orthorhombic disilver selenide, (1 1 1) surface plane | r²SCAN+rVV10 (remark: perhaps lowered by a distortion) | specific surface energy: 0.61 J/m^2
KInTe2 (I4/mcm), (2 1 1) surface plane | r²SCAN+rVV10 | specific surface energy: 0.37 J/m^2
Lu2CoGa4Ge2 (I4/mmm), (1 1 6) surface plane, nonmagnetic calculation | r²SCAN | specific surface energy: 1.23 J/m^2
ordered Mg0.25Cd0.75Te (Amm2), (0 1 0) surface plane | r²SCAN+rVV10 | specific surface energy: 0.47 J/m^2
NbAs (I41md), (114) surface | r²SCAN+rVV10 | specific surface energy: 2.39 J/m^2
Y2In3 (P4/mbm), (2 0 1) surface plane | r²SCAN | specific surface energy: 0.91 J/m^2
Y2MgNi2 (P4/mbm), (2 1 1) surface plane, nonmagnetic calculation | r²SCAN | specific surface energy: 1.21 J/m^2
LiY3Zn2 (P-3m1), (10-13) surface plane | r²SCAN (remark: perhaps lowered by a distortion) | specific surface energy: 1.10 J/m^2
Th2NiP2 (P63/mmc), (20-23) surface plane, nonmagnetic calculation | r²SCAN | specific surface energy: 1.54 J/m^2
ScRhGe (Pnma), (1 0 0) surface plane | r²SCAN+rVV10 | specific surface energy: 2.06 J/m^2
DyTl (Pm-3m), (3 2 1) surface plane | r²SCAN | specific surface energy: 0.90 J/m^2
YAlC (Cmcm), (021) surface | r²SCAN+D4 | specific surface energy: 1.70 J/m^2